With HSE06-D3(BJ)//r2SCAN+rVV10, we obtain for the reaction Si-H* + P(NMe2)3 → Si-P(NMe2)2* + HNMe2 (ligand exchange on a hydrogen-ended surface) on Si(100)-(2×1):H (one H per dimer atom) (1.18 nm² supercell) (remark: not checked against measurements) an Ea (from the adsorbed state) of 1.18 eV, a ΔE‡ relative to separated reactants of 0.58 eV and a maximum rise in energy from any state to a later one on the full reaction and desorption profile of 1.18 eV.